DFT results

Compound & Symmetry & Case & Method & Remark & Result \\
\hline
HgCd5O6 & C2/m & - & r²SCAN + SOC & The undoped crystal's own electrons and holes change the coefficient by 10 μV/K or more up to 10²¹ per cm³ at 300 K, up to 10²¹ at 600 K and up to 10²¹ at 900 K, and the second set's often at heavier doping and lower temperature too. Those values hang on the overlap, and on giving electrons and holes the same relaxation time. r2SCAN can close a real gap & S (undoped, third-best conducting axis, 300 K) -25 uV/K; S (undoped, third-best conducting axis, 600 K) -5 uV/K; S (undoped, third-best conducting axis, 900 K) -26 uV/K \\
CuCo4GaS8 & F-43m & - & r²SCAN + SOC & The undoped crystal's own electrons and holes change the coefficient by 10 μV/K or more up to 10¹⁸ per cm³ at 600 K and up to 10²⁰ at 900 K, and the second set's often at heavier doping and lower temperature too. Those values, of which some even have their sign reversed, hang on the gap, and on giving electrons and holes the same relaxation time. r2SCAN usually makes a gap too narrow. HSE06 gives these bands a gap of 1.56 eV & n_i at 600 K 2.5e+17 per cm³; n_i at 900 K 7.2e+18 per cm³ \\
Sr3MgSb2O9 & P-3m1 & holes & HSE06 + SOC & - & (S²σ/τ)_max at T = 300 K 30 ×10¹⁰ W/(m K² s); (S²σ/τ)_max at T = 600 K 55 ×10¹⁰ W/(m K² s); (S²σ/τ)_max at T = 900 K 68 ×10¹⁰ W/(m K² s) \\
monoclinic As2Se3 & P21/c & electrons & HSE06 + SOC & - & (S²σ/τ)_max at T = 300 K 18 ×10¹⁰ W/(m K² s); (S²σ/τ)_max at T = 600 K 30 ×10¹⁰ W/(m K² s); (S²σ/τ)_max at T = 900 K 38 ×10¹⁰ W/(m K² s) \\
skutterudite cobalt triphosphide & - & - & r2SCAN & - & phonon free energy at 50 K 62 meV atom⁻¹; phonon free energy at 100 K 62 meV atom⁻¹; phonon free energy at 200 K 56 meV atom⁻¹; phonon free energy at 298 K 42 meV atom⁻¹; phonon free energy at 600 K -37 meV atom⁻¹; phonon free energy at 1000 K -199 meV atom⁻¹ \\
CsCl-type IrGa & Pm-3m & - & PBEsol + SOC & - & free-carrier plasma frequency 4.7 eV; root-mean-square Fermi velocity 0.69 ×10⁶ m/s; total density of states at E_F (spin up + spin down) 0.25 per eV per atom; electron–phonon coupling constant λ 0.22; transport e-ph coupling strength (λ_tr) 0.24; λ_tr-weighted median phonon energy 9.5 meV \\
AgTaS3 & Cmcm & - & r²SCAN + SOC & The undoped crystal's own electrons and holes change the coefficient by 10 μV/K or more up to 10¹⁹ per cm³ at 300 K, up to 10²⁰ at 600 K and up to 10²⁰ at 900 K, and the second set's often at heavier doping and lower temperature too. Those values hang on the gap, and on giving electrons and holes the same relaxation time. r2SCAN usually makes a gap too narrow. HSE06 gives these bands a gap of 0.41 eV & Seebeck coefficient α at 300 K without doping 29 uV/K; Seebeck coefficient α at 600 K without doping 28 uV/K; Seebeck coefficient α at 900 K without doping 27 uV/K \\
Ba2MnAs2 & Ibam & 600 K & r²SCAN+rVV10 & - & phonon frequency at which cumulative κ_lat reaches 50% of the total 36 cm-1; phonon frequency at which cumulative κ_lat reaches 90% of the total 90 cm-1 \\
Ba4Bi3InO12 & Im-3m & - & r2SCAN & has imaginary modes; without LO-TO splitting & ω_max(Γ) 640 cm-1 \\
LaY3V4O16 & C222 & - & r2SCAN & - & average on-site harmonic force constant for lanthanum 229 N/m; average on-site harmonic force constant for yttrium 193 N/m; average on-site harmonic force constant for vanadium 814 N/m; average on-site harmonic force constant for oxygen 239 N/m \\
BiGaTe & Pm & - & r²SCAN+rVV10 and r²SCAN & - & elastic modulus c44 7.3 GPa; elastic modulus c55 4.7 GPa; elastic modulus c66 20.9 GPa; elastic modulus c15 1.9 GPa; elastic modulus c25 -2.7 GPa; elastic modulus c35 -0.5 GPa \\
MgCd3Se4 & P-43m & mobile electrons & HSE06 + SOC & - & S (300 K, doping 1e+18 cm⁻³) -248 uV/K; S (300 K, doping 1e+19 cm⁻³) -90 uV/K; S (300 K, doping 1e+20 cm⁻³) -24 uV/K \\